[r2SCAN on HSE06 geometries] wurtzite AlN, carbon substitutional on aluminum (CAl), charge +2, spin 1/2, about Cs symmetry, nucleus: Al with 4 N at 1.87 to 1.90 Å, 1.9 Å from the atom with the most spin: ²⁷Al nuclear quadrupole coupling constant (NQCC) = 5.08 MHz, spin density integrated over the atom's Voronoi cell = 0.000 electrons
[DD-PBE0 on HSE06 geometries] alpha-Al2O3 in R-3c, No. 167, interstitial hydrogen atom (H_{i}), charge 0, spin 1/2, about S6 symmetry, nucleus: Al with 6 O at 1.85 to 1.97 Å, 3.66 Å from the atom with the most spin, mean of 6 alike (remark: this charge is never the stable one): ²⁷Al nuclear quadrupole coupling constant (NQCC) = 2.21 MHz, spin density integrated over the atom's Voronoi cell = 0.002 electrons